TaON(100) (P2₁/c)/BiVO₄(010) (C2/c) by r²SCAN+rVV10 with HSE06 band edges => band offset VBM(film) − VBM(substrate) 0.554 eV, band offset CBM(film) − CBM(substrate) 0.493 eV
Fm-3m ScB12(111) on Pm-3m YbHg(111) by r²SCAN+rVV10 => separation work 3.41 J/m², shortest interatomic distance across the interface 2.41 angstrom, contact potential difference Φ(film) − Φ(substrate) 3.22 eV
Fm-3m Pb(100) on P4/mmm Ca3BN3(110) by r²SCAN+rVV10 (remark: this method failed a lab check: work of separation) => separation work 0.772 J/m²
VSe₂/ZrSe₂ monolayer by r²SCAN+rVV10 => unrelaxed W_sep 0.269 J/m², interlayer spacing at the contact 3.38 angstrom, WF of the contact 5.24 eV, ΔE_vac on adding the sheet 0.0809 eV
TiO(001) (C2/m) on BiTaO₄(010) (Pnna) by r²SCAN+rVV10 => shortest interatomic distance across the interface 1.75 angstrom, interface dipole 0.223 eV
I4/mmm Gd2BiO2(001) on F-43m Li2AgSb(110) by r²SCAN+rVV10 (remark: this method failed a lab check: work of separation) => separation work 1.76 J/m²
PtTe₂/PtSSe van der Waals heterostructure by HSE06 with r²SCAN's spin-orbit shift => theoretical band gap of the bottom layer 2.11 eV, theoretical band gap of the top layer 0.646 eV
Ti3Mg on amorphous Al2O3 by r2SCAN (remark: a learned potential made the glass; this method failed a lab check: effective work function on HfO₂) => effective work function of the metal on the dielectric 3.64 eV
VN(100) (Fm3̄m) deposited on CaS(100) (Fm3̄m) by r²SCAN+rVV10 with HSE06 band edges (remark: this method failed a lab check: a barrier's change between two metals on one substrate) => n-type SBH 1.00 eV, p-type SBH 2.39 eV
Co₃O₄(110) (Fd3̄m) on Si(110) (Fd3̄m) by r²SCAN+rVV10 => separation work 3.13 J/m², shortest interatomic distance across the interface 1.66 angstrom, interface dipole -0.549 eV
Fm-3m ScN(100) on P42/mnm MgSb2O6(001), fit 2 by r²SCAN+rVV10 with HSE06 band edges => band offset VBM(film) − VBM(substrate) 1.60 eV, band offset CBM(film) − CBM(substrate) -0.752 eV
I-42d ZnGeAs2(101) on F-43m InP(110) by r²SCAN+rVV10 => separation work 0.891 J/m², shortest interatomic distance across the interface 2.26 angstrom, interface dipole -0.0755 eV
Bi(0001) deposited on BaSO₄(001) (baryte structure) by r²SCAN+rVV10 with HSE06 band edges => n-type SBH 4.26 eV
NiB(010) (Cmcm) on Ca₂SnO₄(111) (Pbam) by r²SCAN+rVV10 (remark: this method failed a lab check: work of separation) => separation work 1.04 J/m²
P63/mmc Mg(0001) on F-43m BP(110) by r²SCAN+rVV10 with HSE06 band edges (remark: this method failed a lab check: a barrier's change between two metals on one substrate) => n-type SBH 1.33 eV, p-type SBH 0.620 eV
Pm-3m ZrIr3(100) on P63mc InN(10-10) by r²SCAN+rVV10 with HSE06 band edges (remark: this method failed a lab check: a barrier's change between two metals on one substrate) => n-type SBH -0.669 eV, p-type SBH 1.35 eV
NdCuS₂(001) (P2₁/c)/CuGaS₂(101) (I4̄2d) by r²SCAN+rVV10 with HSE06 band edges (remark: 4f levels left out) => band offset VBM(film) − VBM(substrate) -0.531 eV, band offset CBM(film) − CBM(substrate) -0.644 eV
CaF₂(111) (Fm3̄m) on BaCu₂S₂(101) (Pnma) by r²SCAN+rVV10 => separation work 0.881 J/m², shortest interatomic distance across the interface 2.30 angstrom, interface dipole -1.17 eV
MoO₃(100) (Pnma)/SrS(100) (Fm3̄m) by r²SCAN+rVV10 with HSE06 band edges => band offset VBM(film) − VBM(substrate) -2.33 eV, band offset CBM(film) − CBM(substrate) -2.54 eV
LaBi(100) (Fm3̄m) on WC(101̄0) (P6̄m2) by r²SCAN+rVV10 => separation work 1.84 J/m², shortest interatomic distance across the interface 2.45 angstrom, contact potential difference Φ(film) − Φ(substrate) -1.71 eV
YSi(001) (Cmcm) deposited on Ca₃VN₃(001) (Cmcm) by r²SCAN+rVV10 with HSE06 band edges (remark: this method failed a lab check: a barrier's change between two metals on one substrate) => n-type SBH 0.405 eV, p-type SBH 1.50 eV
interface of GaSb with In₀.₇₅Al₀.₂₅As₀.₈₇₅Sb₀.₁₂₅, (001) orientation, at the in-plane lattice constant of GaSb by HSE06 + spin-orbit coupling => band offset CBM(second layer) − CBM(first layer) -0.590 eV, band offset VBM(first layer) − VBM(second layer) 0.518 eV, theoretical band gap of the first layer 0.589 eV, theoretical band gap of the second layer 0.517 eV
Tl(0001) deposited on NaCl(110) (rock salt structure) by r²SCAN+rVV10 (remark: this method failed a lab check: a work of adhesion's change between two substrates) => ideal work of separation (W_sep) 0.300 J/m², adhesion energy W_ad (capped at twice the metal's surface energy) 0.296 J/m², contact angle (CA) 112 deg
I4/mmm WSi2(001) on Im-3m W(110), fit 3 by r²SCAN+rVV10 => separation work 5.07 J/m², shortest interatomic distance across the interface 2.45 angstrom, contact potential difference Φ(film) − Φ(substrate) -0.341 eV
Cu₂SnTe₃(010) (Imm2) on Cu₃VS₄(110) (P4̄3m) by r²SCAN+rVV10 => shortest interatomic distance across the interface 2.30 angstrom, interface dipole 0.101 eV
ZnS(110) (F4̄3m) on OsAs₂(010) (Pnnm) by r²SCAN+rVV10 => separation work 1.30 J/m², shortest interatomic distance across the interface 2.43 angstrom, interface dipole 0.123 eV
β-Al0.5In0.5GaO3/β-Al0.25Ga1.75O3 on β-In0.25Ga1.75O3(010) by a dielectric-dependent hybrid + spin-orbit coupling => band offset CBM(second layer) − CBM(first layer) 0.236 eV, theoretical band gap of the first layer 4.69 eV, theoretical band gap of the second layer 5.05 eV
MgI₂(011̄1) (P3̄m1) on Ca₄P₂O(110) (I4/mmm) by r²SCAN+rVV10 => separation work 0.737 J/m², shortest interatomic distance across the interface 2.46 angstrom, interface dipole 1.46 eV
OsAs₂(010) (Pnnm) on AlP(100) (F4̄3m), coincidence cell 2 by r²SCAN+rVV10 => shortest interatomic distance across the interface 2.33 angstrom
LaTe(100) (Fm3̄m) deposited on CsPbCl₃(100) (Pm3̄m) by r²SCAN+rVV10 with HSE06 band edges (remark: this method failed a lab check: a barrier's change between two metals on one substrate) => p-type SBH 1.86 eV
HfO₂(100) (P4₂/nmc)/Sc₂O₃(110) (Ia3̄) by r²SCAN+rVV10 with HSE06 band edges => band offset VBM(film) − VBM(substrate) -0.0481 eV, band offset CBM(film) − CBM(substrate) 0.571 eV
interface of GaSb with Cd₀.₂₅Zn₀.₇₅Te, (110) orientation, at the in-plane lattice constant of GaSb by HSE06 + spin-orbit coupling (remark: this method failed a lab check: barrier for electrons) => band offset CBM(second layer) − CBM(first layer) 0.444 eV